Computed values

P at the Σ9 (114)[1-10] symmetric tilt grain boundary in fcc Ir (substituting for Ir, 3.19 solute atoms per nm²) was studied in r2SCAN + Landauer transport (remark: this method missed its lab check on pure metals' clean boundaries; a lower structure may exist; may not be converged), where its change in specific resistance relative to the clean grain boundary equals 0.182 fΩ m², its AR equals 0.732 fΩ m², its average reflection probability R equals 60.0 % and its areal Landauer conductance equals 0.8200 ×10¹⁵ S/m².
Within PBE0-D3(BJ)/SMD//B3LYP-D4, Ga–N bond cleavage in GaF$_{2}$(H$_{2}$O)-NHGa(OH)$_{2}$(H$_{2}$O) (a cluster model of GaN) by HF$_{2}$⁻ in aqueous solution (explicit solvation by 3 further H2O, 1 mol dm⁻³ etchant, mechanism in which the metal first coordinates the new ligand) (remark: this method missed its lab check; the change with temperature is unreliable; rough, as its top isn't a saddle; the metal has fewer neighbors than in many solids, so may react far more easily than its film; the metal may hold too few waters; ωB97M-V's barriers on metals are below measured ones; forms with a further bridge, which can be much lower, were left out) is found to have a base-10 logarithm of the per-bond Eyring rate in s⁻¹ at 80 °C and an etchant concentration of 1 mol L⁻¹ of 3.5.
the aqueous cleavage of the Si-N bond of Si(NHSiH3)F2-NHSiH3 (a cluster model of silicon nitride) by HF with HCl (3 further explicit waters, etchant at 1 mol/L, its parts already together, associative path) was studied in B3LYP-D4/C-PCM (remark: this method missed its lab check; ωB97M-V's Si-N barriers are far below those from measured etch rates), where its free energy difference at 25 °C between the two points that fix the ωB97M-V barrier (upper minus lower) equals 52.5 kJ/mol.
Within r2SCAN on HSE06 geometries, a Pd$_\text{Zr}$ center in monoclinic ZrO$_{2}$ (charge +2, spin 1, about C1 symmetry, nucleus: O with 1 Pd at 1.99 Å and 2 Zr at 2.33 to 2.45 Å, with the most spin) (remark: a lower, rearranged state exists) is found to have a quadrupolar coupling constant χ of oxygen-17 of -9.09 MHz and an integrated spin magnetization in the atom's Voronoi volume of 0.772 electrons.